First-principles data

Within RPBE, interstitial B at the coincidence interface of tetragonal MoSi2(110) with β-Si3N4(0001) (areal solute density 1/0.53 nm⁻², commensurate 3:1 surface cells, θ = 29.9°, ε(Si3N4) = 3.1%, 2.8%) (remark: not checked against measurements; an idealized interface, with no sites tried inside the Si3N4) is found to have a segregation energy of the most favorable segregation site, with respect to an interstitial site in bulk MoSi2 (negative for binding) of -2.88 eV.